amorphous InGaZnO4, Zn atom (bonded to 4 O; to 5 O without the defect; 2.30 Å from the defect) at an O vacancy holding one H (charge -1; as H on metal; the missing O was bonded to 1 In, 1 Ga and 2 Zn; nearest metals Ga at 2.0 Å, In at 2.1 Å, Zn at 2.3 Å, Zn at 2.4 Å and In at 3.6 Å) / r²SCAN (remark: not checked against measurements; a learned potential made the glass; it may ionize in a larger cell; metals trap two of the electrons, and in HSE06 such forms are almost never as stable as charge +1; without the cell's charged background, about 0.2 eV higher per unit of positive charge; with the core hole its sign may differ) / initial-state Zn 1s binding energy relative to the average for zinc in the defect-free film 0.52 eV / Zn 1s BE shift (initial state only, same atom, defective minus pristine) 0.48 eV
amorphous In-Zn oxide (In:Zn = 1:5), Zn atom (bonded to 3 O and 1 H; to 4 O without the defect; 1.72 Å from the defect) at an O vacancy holding one H (charge +1; as H on metal; the missing O was bonded to 4 Zn; nearest metals Zn at 1.9 Å, Zn at 2.0 Å, Zn at 2.0 Å, Zn at 2.8 Å and Zn at 3.1 Å) / r²SCAN (remark: not checked against measurements; a learned potential made the glass; without the cell's charged background, about 0.2 eV higher per unit of positive charge; with the core hole its sign may differ) / initial-state Zn 1s binding energy relative to the average for zinc in the defect-free film 0.74 eV / Zn 1s BE shift (initial state only, same atom, defective minus pristine) 0.49 eV
amorphous indium gallium zinc oxide with an atomic ratio of In:Ga:Zn = 1:1:4, Zn atom (bonded to 4 O; 2.58 Å from the defect) at interstitial H (charge -1; as a hydroxyl; nearest metals Ga at 2.4 Å, Zn at 2.5 Å, Zn at 2.6 Å, Ga at 2.8 Å and Ga at 3.0 Å) / r²SCAN (remark: not checked against measurements; a learned potential made the glass; it may ionize in a larger cell; metals trap two of the electrons, and in HSE06 such forms are almost never as stable as charge +1; without the cell's charged background, about 0.2 eV higher per unit of positive charge; with the core hole its sign may differ) / initial-state Zn 1s binding energy relative to the average for zinc in the defect-free film 0.25 eV / Zn 1s BE shift (initial state only, same atom, defective minus pristine) 0.10 eV
amorphous indium gallium zinc oxide with an atomic ratio of In:Ga:Zn = 5:1:3, Zn atom (neighbours O at 1.91, 1.97, 2.01 and 2.07 Å; nearest metal Zn at 3.07 Å), defect-free quenched configuration #4 / r²SCAN (remark: not checked against measurements; a learned potential made the glass) / initial-state Zn 1s binding energy relative to the average for zinc in the defect-free film -0.25 eV
amorphous indium gallium zinc oxide with an atomic ratio of In:Ga:Zn = 1:2:1, Zn atom (bonded to 4 O; 3.31 Å from the defect) at an O vacancy (charge 0; the missing O was bonded to 1 In and 2 Ga; nearest metals Ga at 1.4 Å, In at 1.7 Å, Ga at 2.9 Å, Zn at 3.3 Å and Ga at 3.4 Å) / r²SCAN (remark: not checked against measurements; a learned potential made the glass; with the core hole its sign may differ) / initial-state Zn 1s binding energy relative to the average for zinc in the defect-free film 0.07 eV / Zn 1s BE shift (initial state only, same atom, defective minus pristine) 0.12 eV
amorphous indium gallium zinc oxide with an atomic ratio of In:Ga:Zn = 2:2:1, Zn atom (neighbours O at 1.89, 1.95, 1.98 and 2.22 Å; nearest metal In at 3.14 Å), defect-free quenched configuration #2 / r²SCAN (remark: not checked against measurements; a learned potential made the glass) / initial-state Zn 1s binding energy relative to the average for zinc in the defect-free film -0.21 eV
amorphous In-Ga-Zn oxide (In:Ga:Zn = 2:1:2), Zn atom (bonded to 4 O; 2.47 Å from the defect) at interstitial H (charge -1; as H on metal; nearest metals Zn at 1.6 Å, In at 2.1 Å, Zn at 2.5 Å, Ga at 2.5 Å and Zn at 3.2 Å) / r²SCAN (remark: not checked against measurements; a learned potential made the glass; usually not the lowest form at this charge; includes a lasting rearrangement of the glass; without the cell's charged background, about 0.2 eV higher per unit of positive charge; with the core hole its sign may differ) / initial-state Zn 1s binding energy relative to the average for zinc in the defect-free film -0.24 eV / Zn 1s BE shift (initial state only, same atom, defective minus pristine) -0.27 eV
amorphous indium gallium zinc oxide with an atomic ratio of In:Ga:Zn = 3:1:2, Zn atom (bonded to 4 O; 3.67 Å from the defect) at an O vacancy holding two H (charge +2; as one H on metal and a hydroxyl; the missing O was bonded to 1 In, 1 Ga and 2 Zn; nearest metals Zn at 1.7 Å, Ga at 2.0 Å, Zn at 2.1 Å, In at 3.0 Å and Ga at 3.4 Å) / r²SCAN (remark: not checked against measurements; a learned potential made the glass; includes a lasting rearrangement of the glass; without the cell's charged background, about 0.2 eV higher per unit of positive charge; with the core hole its sign may differ) / initial-state Zn 1s binding energy relative to the average for zinc in the defect-free film -0.49 eV / Zn 1s BE shift (initial state only, same atom, defective minus pristine) -0.41 eV
amorphous In-Ga-Zn oxide (In:Ga:Zn = 3:1:1), Zn atom (bonded to 4 O; to 5 O without the defect; 2.58 Å from the defect) at an O vacancy holding one H (charge +1; as H on metal; the missing O was bonded to 2 In and 2 Zn; nearest metals Zn at 1.8 Å, In at 2.2 Å, Zn at 2.6 Å, In at 3.1 Å and Ga at 3.1 Å) / r²SCAN (remark: not checked against measurements; a learned potential made the glass; without the cell's charged background, about 0.2 eV higher per unit of positive charge; with the core hole its sign may differ) / initial-state Zn 1s binding energy relative to the average for zinc in the defect-free film 0.04 eV / Zn 1s BE shift (initial state only, same atom, defective minus pristine) 0.14 eV
amorphous In-Ga-Zn oxide (In:Ga:Zn = 5:1:6), Zn atom (bonded to 4 O; 3.43 Å from the defect) at interstitial H (charge +1; as a hydroxyl; nearest metals Zn at 2.6 Å, In at 2.7 Å, In at 2.7 Å, In at 2.9 Å and Zn at 2.9 Å) / r²SCAN (remark: not checked against measurements; a learned potential made the glass; without the cell's charged background, about 0.2 eV higher per unit of positive charge; with the core hole its sign may differ) / initial-state Zn 1s binding energy relative to the average for zinc in the defect-free film -0.31 eV / Zn 1s BE shift (initial state only, same atom, defective minus pristine) 0.01 eV
a-GaZnO (Ga:Zn = 1:2), Zn atom (bonded to 4 O; 3.96 Å from the defect) at interstitial H (charge -1; as H on metal; nearest metals Zn at 1.6 Å, Zn at 1.8 Å, Zn at 2.8 Å, Zn at 3.2 Å and Ga at 3.3 Å) / r²SCAN (remark: not checked against measurements; a learned potential made the glass; usually not the lowest form at this charge; includes a lasting rearrangement of the glass; without the cell's charged background, about 0.2 eV higher per unit of positive charge; with the core hole its sign may differ) / initial-state Zn 1s binding energy relative to the average for zinc in the defect-free film -0.02 eV / Zn 1s BE shift (initial state only, same atom, defective minus pristine) 0.06 eV
a-GaZnO (Ga:Zn = 1:5), Zn atom (bonded to 3 O; to 4 O without the defect; 2.53 Å from the defect) at an O vacancy (charge +2; the missing O was bonded to 1 Ga and 2 Zn; nearest metals Zn at 2.0 Å, Ga at 2.0 Å, Zn at 2.5 Å, Zn at 3.2 Å and Ga at 3.2 Å) / r²SCAN (remark: not checked against measurements; a learned potential made the glass; without the cell's charged background, about 0.2 eV higher per unit of positive charge; with the core hole its sign may differ) / initial-state Zn 1s binding energy relative to the average for zinc in the defect-free film 1.00 eV / Zn 1s BE shift (initial state only, same atom, defective minus pristine) 1.08 eV
amorphous indium gallium zinc oxide with an atomic ratio of In:Ga:Zn = 4:1:1, Zn atom (bonded to 4 O; 3.03 Å from the defect) at an O vacancy holding one H (charge -1; as H on metal; the missing O was bonded to 3 In and 1 Ga; nearest metals In at 2.2 Å, In at 2.2 Å, Ga at 2.6 Å, In at 2.9 Å and In at 3.0 Å) / r²SCAN (remark: not checked against measurements; a learned potential made the glass; metals trap two of the electrons, and in HSE06 such forms are almost never as stable as charge +1; includes a lasting rearrangement of the glass; without the cell's charged background, about 0.2 eV higher per unit of positive charge; with the core hole its sign may differ) / initial-state Zn 1s binding energy relative to the average for zinc in the defect-free film 0.37 eV / Zn 1s BE shift (initial state only, same atom, defective minus pristine) 0.20 eV
amorphous In-Ga-Zn oxide (In:Ga:Zn = 1:1:2), Zn atom (bonded to 4 O; 3.73 Å from the defect) at an O vacancy holding two H (charge +2; as one H on metal and a hydroxyl; the missing O was bonded to 3 In and 1 Zn; nearest metals Zn at 1.9 Å, In at 2.0 Å, In at 2.3 Å, In at 2.9 Å and Zn at 3.7 Å) / r²SCAN (remark: not checked against measurements; a learned potential made the glass; without the cell's charged background, about 0.2 eV higher per unit of positive charge; with the core hole its sign may differ) / initial-state Zn 1s binding energy relative to the average for zinc in the defect-free film 0.80 eV / Zn 1s BE shift (initial state only, same atom, defective minus pristine) 0.01 eV
amorphous indium gallium zinc oxide with an atomic ratio of In:Ga:Zn = 1:3:6, Zn atom (bonded to 3 O; to 4 O without the defect; 2.37 Å from the defect) at an O vacancy (charge +2; the missing O was bonded to 1 Ga and 3 Zn; nearest metals Ga at 2.1 Å, Zn at 2.4 Å, Zn at 2.4 Å, Zn at 2.6 Å and Zn at 2.9 Å) / r²SCAN (remark: not checked against measurements; a learned potential made the glass; includes a lasting rearrangement of the glass; without the cell's charged background, about 0.2 eV higher per unit of positive charge; with the core hole its sign may differ) / initial-state Zn 1s binding energy relative to the average for zinc in the defect-free film 0.78 eV / Zn 1s BE shift (initial state only, same atom, defective minus pristine) 0.99 eV
a-InZnO (In:Zn = 1:2), Zn atom (bonded to 5 O; to 4 O without the defect; 3.87 Å from the defect) at an O vacancy (charge 0; the missing O was bonded to 1 In and 3 Zn; nearest metals In at 1.9 Å, Zn at 2.0 Å, Zn at 2.5 Å, Zn at 2.6 Å and Zn at 3.3 Å) / r²SCAN (remark: not checked against measurements; a learned potential made the glass; the structure isn't a minimum in HSE06; includes a lasting rearrangement of the glass; with the core hole its sign may differ) / initial-state Zn 1s binding energy relative to the average for zinc in the defect-free film 0.21 eV / Zn 1s BE shift (initial state only, same atom, defective minus pristine) 0.20 eV
a-InZnO (In:Zn = 1:3), Zn atom (bonded to 4 O; 2.79 Å from the defect) at interstitial H (charge +1; as a hydroxyl; nearest metals Zn at 2.3 Å, Zn at 2.4 Å, Zn at 2.5 Å, Zn at 2.6 Å and Zn at 2.7 Å) / r²SCAN (remark: not checked against measurements; a learned potential made the glass; without the cell's charged background, about 0.2 eV higher per unit of positive charge; with the core hole its sign may differ) / initial-state Zn 1s binding energy relative to the average for zinc in the defect-free film 0.00 eV / Zn 1s BE shift (initial state only, same atom, defective minus pristine) 0.07 eV
amorphous indium gallium zinc oxide with an atomic ratio of In:Ga:Zn = 2:1:3, Zn atom (bonded to 4 O; 3.42 Å from the defect) at an O vacancy (charge 0; the missing O was bonded to 2 In, 1 Ga and 1 Zn; nearest metals Ga at 1.7 Å, In at 2.1 Å, In at 2.4 Å, Zn at 2.7 Å and Zn at 2.9 Å) / r²SCAN (remark: not checked against measurements; a learned potential made the glass; it may ionize in a larger cell; with the core hole its sign may differ) / initial-state Zn 1s binding energy relative to the average for zinc in the defect-free film 0.01 eV / Zn 1s BE shift (initial state only, same atom, defective minus pristine) 0.04 eV
amorphous In-Ga-Zn oxide (In:Ga:Zn = 2:1:1), Zn atom (bonded to 3 O; to 4 O without the defect; 3.80 Å from the defect) at an O vacancy holding two H (charge +2; as one H on metal and a hydroxyl; the missing O was bonded to 2 In and 2 Zn; nearest metals Zn at 1.9 Å, In at 2.2 Å, In at 2.2 Å, Zn at 2.6 Å and Zn at 3.5 Å) / r²SCAN (remark: not checked against measurements; a learned potential made the glass; without the cell's charged background, about 0.2 eV higher per unit of positive charge; with the core hole its sign may differ) / initial-state Zn 1s binding energy relative to the average for zinc in the defect-free film 0.88 eV / Zn 1s BE shift (initial state only, same atom, defective minus pristine) 0.70 eV
amorphous indium gallium zinc oxide with an atomic ratio of In:Ga:Zn = 4:2:3, Zn atom (bonded to 4 O; 3.16 Å from the defect) at an O vacancy (charge 0; the missing O was bonded to 3 In; nearest metals In at 1.6 Å, In at 2.0 Å, In at 2.2 Å, Ga at 3.0 Å and Zn at 3.2 Å) / r²SCAN (remark: not checked against measurements; a learned potential made the glass; with the core hole its sign may differ) / initial-state Zn 1s binding energy relative to the average for zinc in the defect-free film -0.15 eV / Zn 1s BE shift (initial state only, same atom, defective minus pristine) 0.05 eV
amorphous In-Ga-Zn oxide (In:Ga:Zn = 10:1:1), Zn atom (neighbours O at 1.90, 1.96, 2.00, 2.14 and 2.46 Å; nearest metal In at 2.90 Å), defect-free, quenched sample 1 / r²SCAN (remark: not checked against measurements; a learned potential made the glass) / initial-state Zn 1s binding energy relative to the average for zinc in the defect-free film -0.25 eV
amorphous indium gallium zinc oxide with an atomic ratio of In:Ga:Zn = 1:4:1, Zn atom (bonded to 4 O; 3.51 Å from the defect) at interstitial H (charge -1; as H on metal; nearest metals Ga at 1.6 Å, Ga at 2.5 Å, In at 2.7 Å, Ga at 2.9 Å and Ga at 3.4 Å) / r²SCAN (remark: not checked against measurements; a learned potential made the glass; usually not the lowest form at this charge; without the cell's charged background, about 0.2 eV higher per unit of positive charge; with the core hole its sign may differ) / initial-state Zn 1s binding energy relative to the average for zinc in the defect-free film -0.01 eV / Zn 1s BE shift (initial state only, same atom, defective minus pristine) -0.40 eV
amorphous Ga-Zn oxide (Ga:Zn = 1:1), Zn atom (bonded to 4 O; 3.74 Å from the defect) at interstitial H (charge -1; as H on metal; nearest metals Zn at 1.7 Å, Zn at 1.9 Å, Zn at 2.3 Å, Zn at 2.8 Å and Zn at 3.0 Å) / r²SCAN (remark: not checked against measurements; a learned potential made the glass; usually not the lowest form at this charge; includes a lasting rearrangement of the glass; without the cell's charged background, about 0.2 eV higher per unit of positive charge; with the core hole its sign may differ) / initial-state Zn 1s binding energy relative to the average for zinc in the defect-free film -0.24 eV / Zn 1s BE shift (initial state only, same atom, defective minus pristine) -0.05 eV